| Crystal | System | Method | Remark | log10 of the uptake rate ratio, surface-oxidized Cu versus SiO₂, 150 °C | log10 of the uptake rate ratio, surface-oxidized Cu versus SiO₂, 250 °C | log10 of the uptake rate ratio, surface-oxidized Cu versus SiO₂, 350 °C |
|---|---|---|---|---|---|---|
| Cu2O(100) with 5.6 bridging OH per nm² (a model of copper's native oxide) versus amorphous SiO2 with 4.1 OH per nm² | initial uptake of Mo(CO)6 with no inhibitor, precursor at 10 Pa | transition-state theory on HSE06-D3(BJ)//r2SCAN+rVV10 (no better than guessing on published processes) | r2SCAN+rVV10 missed its lab check on sticking probabilities; first steps on ideal surfaces, not a film's selectivity; one patch of a glass that a learned potential made; the slab has a lower form; this approach missed its lab check on selectivity | -3.9 | -3.2 | -2.8 |